Computed values

Compound	Space group	System	Method	Calculated band gap [eV]
Ta₇Pt₆	R3̄m	-1.5% [112̄0] uniaxial strain, lateral dimensions fixed	HSE06	0.0